Formula  Symmetry  Method  m_e* [mₑ]
Fr₂Li₃IBr₄  Cm, No. 8  SOGGA  0.31
K2YSbTe4  P2/m  LDA  0.20